DFT results

Crystal & Symmetry & System & Method & Cell volume per atom [Å³ per atom] \\
\hline
orthorhombic MgZn3SeTe3 & No. 38 & - & DFT-r2SCAN & 28.3 \\
tetragonal Pb2HfO4 & No. 139 & under an applied pressure of 12 GPa & DFT (LDA) & 14.0 \\